Relaxed structures from a DFT study of CC(O)CHC(O)O adsorbed on Pt(111)

They can include metastable forms and reference structures, such as a clean host or a free molecule. Learned potentials proposed many of the starting structures, and made any amorphous part.

A slab (C4HO3Pt76), relaxed in rev-vdW-DF2 with the first 38 atoms held:
84
Lattice="12.1874 0 0 -6.0937 10.5546 0 0 0 22.5" pbc="T T F"
Pt 0 0 6
Pt 4.811 0.555 6
Pt 9.622 1.111 6
Pt 2.245 1.667 6
Pt 7.056 2.222 6
Pt -0.321 2.777 6
Pt 4.49 3.333 6
Pt 9.301 3.889 6
Pt 1.924 4.444 6
Pt 6.735 5 6
Pt -0.641 5.555 6
Pt 4.169 6.111 6
Pt -3.207 6.666 6
Pt 1.604 7.222 6
Pt 6.414 7.777 6
Pt -0.962 8.333 6
Pt 3.849 8.888 6
Pt -3.528 9.444 6
Pt 1.283 9.999 6
Pt 3.207 0.37 8.283
Pt 8.018 0.926 8.283
Pt 0.641 1.481 8.283
Pt 5.452 2.037 8.283
Pt 10.263 2.592 8.283
Pt 2.886 3.148 8.283
Pt 7.697 3.703 8.283
Pt 0.321 4.259 8.283
Pt 5.132 4.814 8.283
Pt -2.245 5.37 8.283
Pt 2.566 5.925 8.283
Pt 7.377 6.481 8.283
Pt 0 7.036 8.283
Pt 4.811 7.592 8.283
Pt -2.566 8.147 8.283
Pt 2.245 8.703 8.283
Pt -5.132 9.258 8.283
Pt -0.321 9.814 8.283
Pt 4.49 10.369 8.283
Pt 6.402 0.744 10.523
Pt 8.66 2.408 10.526
Pt 6.097 3.53 10.523
Pt 3.54 4.645 10.529
Pt 8.344 5.192 10.529
Pt 0.957 5.749 10.524
Pt -1.613 6.858 10.527
Pt 3.211 7.416 10.532
Pt 0.63 8.525 10.531
Pt 2.888 10.184 10.53
Pt 1.593 0.182 10.605
Pt 11.24 1.282 10.591
Pt 3.824 1.857 10.566
Pt 1.283 2.956 10.567
Pt -1.272 4.052 10.563
Pt 5.786 6.328 10.56
Pt -4.177 7.975 10.566
Pt 5.469 9.09 10.592
Pt -1.95 9.633 10.557
Pt 4.863 0.563 12.836
Pt 9.539 1.144 12.817
Pt 7.039 2.24 12.826
Pt 4.526 3.376 12.826
Pt 9.261 3.91 12.837
Pt 1.941 4.514 12.795
Pt 6.741 4.991 12.831
Pt -0.634 5.616 12.825
Pt 4.166 6.128 12.835
Pt -3.173 6.636 12.83
Pt 1.603 7.247 12.827
Pt -0.93 8.34 12.837
Pt 3.784 8.887 12.825
Pt 1.272 10.021 12.831
Pt 2.346 1.72 12.869
Pt -0.376 2.896 12.872
Pt -3.41 9.441 12.921
Pt 12.059 0.052 12.998
Pt 6.392 7.677 12.951
C -5.041 9.173 13.983
C 0.658 1.608 15.041
O 1.946 1.607 14.961
O -0.058 2.68 14.96
C -0.053 0.311 15.145
C -5.328 9.613 15.395
H 11.145 0.343 15.614
O -5.073 9.072 16.44

A slab (C4HO3Pt76), relaxed in rev-vdW-DF2 with the first 38 atoms held:
84
Lattice="12.1874 0 0 -6.0937 10.5546 0 0 0 22.5" pbc="T T F"
Pt 0 0 6
Pt 4.811 0.555 6
Pt 9.622 1.111 6
Pt 2.245 1.667 6
Pt 7.056 2.222 6
Pt -0.321 2.777 6
Pt 4.49 3.333 6
Pt 9.301 3.889 6
Pt 1.924 4.444 6
Pt 6.735 5 6
Pt -0.641 5.555 6
Pt 4.169 6.111 6
Pt -3.207 6.666 6
Pt 1.604 7.222 6
Pt 6.414 7.777 6
Pt -0.962 8.333 6
Pt 3.849 8.888 6
Pt -3.528 9.444 6
Pt 1.283 9.999 6
Pt 3.207 0.37 8.283
Pt 8.018 0.926 8.283
Pt 0.641 1.481 8.283
Pt 5.452 2.037 8.283
Pt 10.263 2.592 8.283
Pt 2.886 3.148 8.283
Pt 7.697 3.703 8.283
Pt 0.321 4.259 8.283
Pt 5.132 4.814 8.283
Pt -2.245 5.37 8.283
Pt 2.566 5.925 8.283
Pt 7.377 6.481 8.283
Pt 0 7.036 8.283
Pt 4.811 7.592 8.283
Pt -2.566 8.147 8.283
Pt 2.245 8.703 8.283
Pt -5.132 9.258 8.283
Pt -0.321 9.814 8.283
Pt 4.49 10.369 8.283
Pt 6.41 0.733 10.531
Pt 11.229 1.297 10.548
Pt 8.652 2.399 10.534
Pt 6.079 3.506 10.547
Pt 8.331 5.176 10.521
Pt -1.61 6.842 10.523
Pt -4.182 7.955 10.527
Pt 0.635 8.505 10.525
Pt 5.444 9.059 10.525
Pt -1.928 9.623 10.536
Pt 2.884 10.167 10.53
Pt 1.612 0.196 10.557
Pt 3.839 1.853 10.577
Pt 1.29 2.969 10.592
Pt -1.278 4.053 10.567
Pt 3.516 4.621 10.589
Pt 0.967 5.717 10.578
Pt 5.754 6.281 10.554
Pt 3.206 7.381 10.561
Pt 4.838 0.502 12.836
Pt 9.58 1.087 12.817
Pt 7.068 2.197 12.843
Pt 9.256 3.89 12.833
Pt 6.771 4.996 12.825
Pt -0.71 5.597 12.824
Pt -3.23 6.662 12.828
Pt 1.56 7.289 12.834
Pt 6.425 7.778 12.837
Pt -0.979 8.321 12.839
Pt 3.826 8.901 12.838
Pt -3.519 9.384 12.827
Pt 1.269 9.998 12.83
Pt 6.062 10.501 12.803
Pt 2.262 1.559 12.867
Pt -0.421 2.756 12.858
Pt 4.555 3.264 12.906
Pt 4.212 6.196 12.946
Pt 1.83 4.517 12.992
C 3.677 4.627 14
O 2.077 1.918 14.966
O -0.068 2.668 14.957
C 1.205 2.865 15.047
C 1.676 4.268 15.144
C 3.148 4.521 15.41
H 0.978 4.973 15.612
O 3.714 4.686 16.459

A slab (C4HO3Pt76), relaxed in rev-vdW-DF2 with the first 38 atoms held:
84
Lattice="12.1874 0 0 -6.0937 10.5546 0 0 0 22.5" pbc="T T F"
Pt 0 0 6
Pt 4.811 0.555 6
Pt 9.622 1.111 6
Pt 2.245 1.667 6
Pt 7.056 2.222 6
Pt -0.321 2.777 6
Pt 4.49 3.333 6
Pt 9.301 3.889 6
Pt 1.924 4.444 6
Pt 6.735 5 6
Pt -0.641 5.555 6
Pt 4.169 6.111 6
Pt -3.207 6.666 6
Pt 1.604 7.222 6
Pt 6.414 7.777 6
Pt -0.962 8.333 6
Pt 3.849 8.888 6
Pt -3.528 9.444 6
Pt 1.283 9.999 6
Pt 3.207 0.37 8.283
Pt 8.018 0.926 8.283
Pt 0.641 1.481 8.283
Pt 5.452 2.037 8.283
Pt 10.263 2.592 8.283
Pt 2.886 3.148 8.283
Pt 7.697 3.703 8.283
Pt 0.321 4.259 8.283
Pt 5.132 4.814 8.283
Pt -2.245 5.37 8.283
Pt 2.566 5.925 8.283
Pt 7.377 6.481 8.283
Pt 0 7.036 8.283
Pt 4.811 7.592 8.283
Pt -2.566 8.147 8.283
Pt 2.245 8.703 8.283
Pt -5.132 9.258 8.283
Pt -0.321 9.814 8.283
Pt 4.49 10.369 8.283
Pt 6.411 0.733 10.532
Pt 11.226 1.292 10.529
Pt 8.652 2.401 10.533
Pt 6.077 3.507 10.55
Pt -1.283 4.071 10.528
Pt 8.335 5.179 10.526
Pt -1.594 6.84 10.532
Pt -4.169 7.961 10.527
Pt 0.646 8.497 10.529
Pt 5.452 9.064 10.53
Pt -1.918 9.624 10.535
Pt 2.885 10.172 10.532
Pt 1.618 0.206 10.563
Pt 3.838 1.859 10.597
Pt 1.296 2.968 10.588
Pt 3.518 4.622 10.597
Pt 0.982 5.703 10.591
Pt 5.762 6.285 10.552
Pt 3.21 7.386 10.555
Pt 4.836 0.52 12.832
Pt 9.604 1.102 12.822
Pt 7.081 2.201 12.838
Pt -0.386 2.76 12.807
Pt 9.299 3.881 12.829
Pt 6.796 5 12.822
Pt -0.67 5.559 12.834
Pt -3.205 6.667 12.823
Pt 1.579 7.25 12.833
Pt 6.444 7.794 12.831
Pt -0.96 8.317 12.834
Pt 3.836 8.91 12.834
Pt -3.507 9.415 12.814
Pt 1.282 9.993 12.83
Pt 6.067 10.536 12.806
Pt 2.226 1.622 12.926
Pt 4.568 3.285 12.925
Pt 4.218 6.207 12.919
Pt 1.829 4.401 13.075
C 3.689 4.674 14.006
O 2.018 1.599 14.956
C 1.776 4.066 15.172
C 3.204 4.569 15.426
C 1.625 2.633 15.672
H 1.031 4.711 15.656
O 3.747 4.857 16.456
O 1.224 2.489 16.814
